compound; space group; theory; result
Au2NiZn; No. 99; DFT-r2SCAN; "ωp 6.43 eV; rms Fermi velocity ⟨v_F²⟩^(1/2) 7.37 ×10⁵ m/s; ρ0λ product 9.39 ×10⁻¹⁶ Ω m²; lowest plasma frequency ωp 6.09 eV; ωp,max 7.06 eV; ρλ product along the best axis 8.74 ×10⁻¹⁶ Ω m²"
Ti6VIr5; Immm; DFT-r2SCAN; magnetic moment per atom 0.00 μB/atom
C2CaIrRu; No. 119; DFT-r2SCAN; "imaginary part of the dielectric constant due to interband transitions at 3 eV 8.8; imaginary part of the dielectric constant due to interband transitions at 5 eV 6.6"
Au2Ge3La; No. 139; DFT-r2SCAN; "reflectivity at 450 nm 57 %; reflectivity at 550 nm 58 %; reflectivity at 633 nm 52 %; reflectivity at 650 nm 51 %"
Hf2MoPt; No. 225; DFT-r2SCAN; "average net Bader charge per Hf atom 1.50 e; average net Bader charge per Mo atom -0.86 e; average net Bader charge per Pt atom -2.14 e"
C12H21N2NaS; No. 2; DFT-HSE06; "theoretical smallest direct gap 4.06 eV; theoretical SOC-corrected band gap 4.01 eV"
PdPt2Rb2S4; No. 69; r²SCAN+rVV10; E(VB) − E(VB−1) 0.70 eV
La8GaBi5; I-4; r²SCAN+rVV10; "bulk resistivity times mean free path along the axis where the product is largest 69.4 ×10⁻¹⁶ Ω m²; transport spin polarisation 54 %"
Sr3Pt4Sn4; I-43m; DFT-r2SCAN; "CIELAB lightness L* 79; a* 1; CIELAB b* 5; metric chroma C*ab 5"
C2Cs4I13Pr6; No. 141; r²SCAN+rVV10; "Pr 5d partial density of states at the Fermi level per eV per Pr atom 0.28; C 2p partial density of states at the Fermi level per eV per C atom 0.00; I 5p partial density of states at the Fermi level per eV per I atom 0.023"
Br8MnNa2Sr; No. 10; r²SCAN+U+rVV10; average electron effective mass 4.80 m_0
AlCa2Sr; No. 123; DFT-r2SCAN; "dNN(Ca–Al) 3.26 Å; dNN(Sr–Sr) 3.83 Å"
HfW2Fe9; R-3m; DFT-r2SCAN; magnetic moment per atom 1.72 μB/atom
Ca2MnO6Ta; No. 11; r²SCAN+U; "n(Mn 3d) per atom summed over filled states 4.9; manganese 3d band centre (filled states only, valence band top at zero) -3.58 eV; n(Ta 5d) per atom summed over filled states 2.4; tantalum 5d band centre (filled states only, valence band top at zero) -4.74 eV; n(O 2p) per atom summed over filled states 5.1; oxygen 2p band centre (filled states only, valence band top at zero) -3.09 eV"
Rh18Zn11B8; P4/mbm; DFT-r2SCAN; Fermi-level density of states 0.26 per eV per atom
C4H4MnN8O2; No. 14; r²SCAN+rVV10; "modulus of the oxygen nuclear quadrupole coupling e²Qq/h 15.8 MHz; position of the highest-frequency peak in the oxygen NQR spectrum 4.51 MHz"
Fe2Li3O12P3; No. 148; r²SCAN+U; "n(Fe 3d) per atom summed over filled states 5.6; iron 3d band centre (filled states only, valence band top at zero) -5.76 eV; n(P 3p) per atom summed over filled states 1.0; phosphorus 3p band centre (filled states only, valence band top at zero) -5.03 eV; n(O 2p) per atom summed over filled states 5.1; oxygen 2p band centre (filled states only, valence band top at zero) -2.83 eV"
CsH2O3PSe; No. 8; DFT-r2SCAN; V/N 17.7 A^3/atom
CaCu2O4; No. 88; DFT-r2SCAN; stiffness coefficient c16 22.4 GPa
GaSnV; No. 62; DFT-r2SCAN; Fermi-level density of states 0.38 per eV per atom
AgCu3; No. 12; DFT-r2SCAN; "reflectivity at 450 nm 59 %; reflectivity at 550 nm 67 %; reflectivity at 633 nm 75 %; reflectivity at 650 nm 77 %"
CdCu2Gd2; No. 127; DFT-r2SCAN; "modulus of the copper nuclear quadrupole coupling e²Qq/h 22.3 MHz; position of the highest-frequency peak in the copper NQR spectrum 11.4 MHz; electric field gradient Vzz at Cd 9.25 ×10²¹ V/m²; η of the EFG at Cd 0.00"
Bi3Ca5H; No. 193; r²SCAN+rVV10; "theoretical smallest direct gap 0.18 eV; theoretical SOC-corrected band gap 0.05 eV"
MnRuSiV; No. 216; DFT-r2SCAN; "reflection dip wavelength λ_dip 410 nm; reflectivity at the dip 53 %"
CoFe14Ge; No. 65; DFT-r2SCAN; "stiffness coefficient c11 216 GPa; stiffness coefficient c12 160 GPa; stiffness coefficient c13 138 GPa; stiffness coefficient c22 298 GPa; stiffness coefficient c23 71.2 GPa; stiffness coefficient c33 320 GPa"
La2N2Te; No. 15; r²SCAN shifted to the HSE06 gap; "theoretical excess of the optical onset over the energy gap 0.31 eV; threshold energy for direct absorption of 10 per micrometer 2.62 eV; optical absorption coefficient for vertical transitions at a wavelength of 589 nm 2.6 per μm; ideal solar cell efficiency η (thickness L = 0.5 μm, direct absorption) 23.3 %"
TaCrP; P4/nmm; DFT-r2SCAN; "reflection dip wavelength λ_dip 630 nm; reflectivity at the dip 55 %"
La3AgN3; P4/mmm; DFT-r2SCAN; "average Bader volume of Ag 23.6 Å³; average Bader volume of La 20.3 Å³; average Bader volume of N 15.2 Å³"
AsInRb; No. 12; r²SCAN+rVV10; "m*_DOS (electrons) 0.54 m_0; CB effective density of states at 300 K 9.9e+18 cm^-3; energy separation between the two lowest conduction bands 0.92 eV; mh 0.94 m_0; hole DOS mass mdh 1.7 m_0; 300 K effective density of valence-band states NV 5.7e+19 cm^-3"
Al2Cl8Co; No. 15; DFT-HSE06; theoretical band gap Eg 4.31 eV
Br2Cl2InOTa; No. 5; r²SCAN+rVV10; "electric field gradient Vzz at Br 17.2 ×10²¹ V/m²; η of the EFG at Br 0.59; modulus of the bromine nuclear quadrupole coupling e²Qq/h 129 MHz; position of the highest-frequency peak in the bromine NQR spectrum 68.0 MHz; electric field gradient Vzz at Cl 7.16 ×10²¹ V/m²; η of the EFG at Cl 0.68"
NiPt2Cu; R-3m; DFT-r2SCAN; bulk modulus 219 GPa